Simulation summary

Crystal  System  Theory  Remark  Solution energy (taking up rock-salt BaO and giving off monoclinic HfO2) [eV per Ba]  Absolute change on doping in the vacuum-level difference between the two faces [eV]
isolated slab with 6 metal-atom layers built from bulk P42/nmc HfO₂ in the (101) orientation  1 Ba on Hf sites and 1 O vacancy per 45 Å² cell, dopants in the innermost layers, clean surfaces, indices of the 3.6 × 3.6 × 5.2 Å bulk cell  LDA on r2SCAN+rVV10 geometries  not checked against measurements; includes the doped film's leaving its phase  0.161  0.11